Task: estimate the r2SCAN result for Cs2(PF6)F2 (space group #12).
Answer: occupation n_5p per Cs atom 6.0, mean energy of the filled cesium 5p states measured from the valence band edge -4.76 eV, occupation n_3p per P atom 0.8, mean energy of the filled phosphorus 3p states measured from the valence band edge -6.55 eV, occupation n_2p per F atom 5.5 and mean energy of the filled fluorine 2p states measured from the valence band edge -2.74 eV

Q: What does r2SCAN give for BaCuAl2 (space group #160)?
A: The occupation n_5p per Ba atom is 6.0, the mean energy of the filled barium 5p states measured from the Fermi level is -13.90 eV, the occupation n_3d per Cu atom is 9.7, the mean energy of the filled copper 3d states measured from the Fermi level is -3.55 eV, the occupation n_3p per Al atom is 2.7 and the mean energy of the filled aluminum 3p states measured from the Fermi level is -2.64 eV.

Task: estimate the r2SCAN result for UPtSn (space group F-43m).
Answer: occupation n_5s per Sn atom 1.3, mean energy of the filled tin 5s states measured from the Fermi level -7.44 eV, occupation n_5p per Sn atom 2.7 and mean energy of the filled tin 5p states measured from the Fermi level -2.49 eV

Q: What does r2SCAN give for HoPd2Ge2 (space group #139)?
A: The occupation n_5d per Ho atom is 2.0, the mean energy of the filled holmium 5d states measured from the Fermi level is -2.58 eV, the occupation n_4d per Pd atom is 9.3, the mean energy of the filled palladium 4d states measured from the Fermi level is -3.62 eV, the occupation n_4s per Ge atom is 1.3 and the mean energy of the filled germanium 4s states measured from the Fermi level is -9.42 eV.

Task: estimate the r2SCAN result for Ta6Zn7 (space group #166).
Answer: occupation n_5d per Ta atom 4.4, mean energy of the filled tantalum 5d states measured from the Fermi level -1.90 eV, occupation n_3d per Zn atom 9.9 and mean energy of the filled zinc 3d states measured from the Fermi level -7.46 eV

Q: What does r2SCAN give for Cs2SnH4F10 (space group #14)?
A: The occupation n_5p per Cs atom is 6.0, the mean energy of the filled cesium 5p states measured from the valence band edge is -3.23 eV, the occupation n_5s per Sn atom is 0.5, the mean energy of the filled tin 5s states measured from the valence band edge is -4.92 eV, the occupation n_5p per Sn atom is 0.7 and the mean energy of the filled tin 5p states measured from the valence band edge is -2.49 eV.

Task: estimate the r2SCAN result for YMn2Al2C (space group #123).
Answer: occupation n_4d per Y atom 2.2, mean energy of the filled yttrium 4d states measured from the Fermi level -2.34 eV, occupation n_3d per Mn atom 5.7, mean energy of the filled manganese 3d states measured from the Fermi level -2.66 eV, occupation n_3p per Al atom 2.4 and mean energy of the filled aluminum 3p states measured from the Fermi level -2.80 eV

Task: estimate the r2SCAN+U result for Ra2PuSnO6 (space group #225).
Answer: occupation n_5p per Sn atom 1.0, mean energy of the filled tin 5p states measured from the valence band edge -4.22 eV, occupation n_2p per O atom 5.0 and mean energy of the filled oxygen 2p states measured from the valence band edge -2.46 eV

Task: estimate the r2SCAN result for KLiV2O6 (space group #15).
Answer: occupation n_3p per K atom 6.0, mean energy of the filled potassium 3p states measured from the valence band edge -10.78 eV, occupation n_3d per V atom 2.9, mean energy of the filled vanadium 3d states measured from the valence band edge -2.90 eV, occupation n_2p per O atom 4.8 and mean energy of the filled oxygen 2p states measured from the valence band edge -1.85 eV

Q: What does r2SCAN give for La2NiCu3Sn4 (space group #115)?
A: The occupation n_3d per Cu atom is 9.7, the mean energy of the filled copper 3d states measured from the Fermi level is -3.38 eV, the occupation n_5s per Sn atom is 1.4, the mean energy of the filled tin 5s states measured from the Fermi level is -7.63 eV, the occupation n_5p per Sn atom is 3.0 and the mean energy of the filled tin 5p states measured from the Fermi level is -2.89 eV.

Q: What does r2SCAN give for Pd5GaP (space group P4/mmm)?
A: The occupation n_3p per P atom is 3.5 and the mean energy of the filled phosphorus 3p states measured from the Fermi level is -5.39 eV.

Task: estimate the r2SCAN+rVV10 result for C14H15NO6 (space group #2).
Answer: occupation n_2p per N atom 1.9 and mean energy of the filled nitrogen 2p states measured from the valence band edge -7.65 eV